DFT results

1. gamma-Nb4N3 in I4/mmm: phonons alone in r2SCAN, at 300 K electron mean free path λ at 300 K (r2SCAN) 3.4 nm